{"compound": "adsorbate-free monoclinic WO₃(001)", "system": "reaction WF6 → WF5* + F* (dissociative adsorption), cell cross-section 1.08 nm² parallel to the surface", "method": "r2SCAN+rVV10", "W-O distance at the transition state (a bond that the reaction forms) [Å]": 1.90, "F-W distance at the transition state (a bond that the reaction forms) [Å]": 1.95, "W-F distance at the transition state (a bond that the reaction breaks) [Å]": 2.76, "lower bound on the transition state's imaginary frequency [cm-1]": 47}